Computed values

As measured, SnO (P4/nmm) has an electron affinity of 3.8 eV (printed film about 4 nm thick, UPS) and an ionisation energy of 4.65 eV (film, p-type, measured in air, photoelectron spectroscopy in air). r2SCAN+rVV10 gives the (001) surface of SnO (Cmce) a semilocal EA of 3.58 eV and an ionization potential (semilocal DFT) of 5.04 eV.

PET-MAD, in a cluster expansion on structures that the potential relaxed and DFT didn't gives Ag<sub>2</sub>MgSnSe<sub>4</sub> (I-4) (pair: Ag Mg) an order–disorder transition temperature from an MLIP-based cluster expansion of 700 K, a T for full site disorder (MLIP-based CE) of 1480 K, a proportion of antisites at 1000 K predicted by a cluster expansion of machine learning interatomic potential energies of 57.1 % and a cluster-expansion ordering energy based on a machine-learned interatomic potential of 21 meV atom⁻¹.

the study of adsorption in HSE06 (starting from r2SCAN's structures) predicts that Ag<sub>2</sub>BeSiSe<sub>4</sub>(110) surface (I-4) (remark: at this coverage) has an adsorption energy E<sub>ads</sub> of H at the HSE06 level of 0.59 eV.

r2SCAN meta-GGA predicts that SmFe2SiC (Cmcm) has a shear modulus G of 79 GPa and a Young's modulus of elasticity of 199 GPa.

r2SCAN meta-GGA predicts that Y<sub>2</sub>Pd<sub>3</sub>Ga<sub>4</sub> (Cmce) has a volumetric mass density of 7.95 g/cm3, a ΔE vs. competing phases of 51 meV atom⁻¹, a cohesive energy of the solid of 4.35 eV per atom and a N(E<sub>F</sub>) of 0.48 per eV per atom.

r2SCAN+rVV10 gives a neutral S vacancy in La3SbS6 (P21) (S-rich) an E<sub>f</sub> of 2.26 eV.

r2SCAN meta-GGA gives ErWC<sub>2</sub> (Pnma) a cell volume per atom of 12.7 A^3/atom.

HSE06+D3 gives a neutral S vacancy in ScInS3 (Cmc21) (S-rich) an E<sub>f</sub> of 2.10 eV.

r2SCAN meta-GGA gives the (10-11) surface of CaMg2Sb2 (P-3m1) an adsorption energy of intact H<sub>2</sub> (r²SCAN) of -0.09 eV.

r2SCAN+U predicts that Zn<sub>4</sub>Fe<sub>4</sub>Rh<sub>3</sub>TiO<sub>16</sub> (P-1) has a cell volume per atom of 10.9 A^3/atom.

HSE06 hybrid DFT gives SrMg<sub>7</sub>Al<sub>8</sub>O<sub>8</sub>N<sub>8</sub> (P1) (no spin) a calculated electronic band gap of 4.07 eV.

HSE06 hybrid DFT gives TaGe<sub>32</sub>Si<sub>31</sub> (P-43m) a calculated electronic band gap of 0.64 eV.